DFT results

[r2SCAN+SOC] La4SnPTe2 (P2/m), V(La)^0 center (next to 2 P, 1 Sn and 3 Te), relative to the pure elements, supercell of 32 atoms (remark: doubtful: it includes the strain energy of another functional's geometry): E_form = 3.72 eV
[DFT (LDA)] NbW5Mo2 (I4/mmm), neutral W vacancy (next to 8 W), 32-atom cell, from the pure elements (remark: doubtful: it includes the strain energy of another functional's geometry): E_form = 4.48 eV
[DFT (r2SCAN)] CaPdAs2 (P21/m), V(Ca)^0 center, relative to the pure elements, supercell of 32 atoms (remark: doubtful): E_form = 3.62 eV
[PET-OMAD-S (machine-learned potential)] Mg3Ru (I4/mmm), V(Ru)^0 center, 32-atom supercell, Ru-rich conditions: E_form = 0.43 eV
[DFT (PBEsol)] ordered AlAs0.25Sb0.75 (I-42m), As(Al)^0 center (site 2 of 2), relative to the pure elements, supercell of 32 atoms: E_form = 1.50 eV
[DFT (r2SCAN)] GaAl5P3As3 (Pmm2), V(As)^0 center (site 1 of 3), relative to the pure elements, supercell of 24 atoms (remark: doubtful: it includes the strain energy of another functional's geometry): E_form = 4.44 eV
[optB86b-vdW] TiSn3S5Se3 (P1), V(Sn)^0 center (site 1 of 3), relative to the pure elements, supercell of 24 atoms (remark: doubtful: it includes the strain energy of another functional's geometry): E_form = 2.88 eV
[PET-MAD-S 1.6 (machine-learned potential)] TiRh2Al8 (Immm), V(Rh)^0 center, relative to the pure elements, supercell of 33 atoms: E_form = 3.77 eV
[DFT (PBEsol)] ordered KTa0.75Nb0.25O3 (Im-3m), V(O)^0 center (next to 2 Ta), relative to the pure elements, supercell of 40 atoms: E_form = 5.90 eV
[DFT (LDA)] La2SeF2Cl2 (R-3m), Se(i)^0 center, relative to the pure elements, supercell of 28 atoms (remark: doubtful: it includes the strain energy of another functional's geometry): E_form = 1.78 eV
[DFT (PBEsol)] TiTa2Nb5 (I4/mmm), V(Nb)^0 center (next to 8 Nb), relative to the pure elements, supercell of 32 atoms: E_form = 2.90 eV
[DFT (r2SCAN)] Ru2PtNiAl4 (R-3m), neutral H interstitial, 32-atom cell, from the pure elements: E_form = 0.95 eV
[DFT (PBEsol)] WInO4 (Cmmm), V(W)^0 center, relative to the pure elements, supercell of 24 atoms: E_form = 6.32 eV
[MACE-MPA-0 (machine-learned potential)] Cr4BiSe8 (R-3m), V(Se)^0 center (site 1 of 2), relative to the pure elements, supercell of 26 atoms: E_form = 1.41 eV
[DFT (r2SCAN)] BePbZn6S8 (Cm), neutral S vacancy (site 2 of 8), 32-atom cell, from the pure elements: E_form = 3.70 eV
[r2SCAN+rVV10] CuIn4 (C2/m), V(Cu)^0 center, 30-atom supercell, In-rich conditions (remark: doubtful: it includes the strain energy of another functional's geometry): E_form = 0.39 eV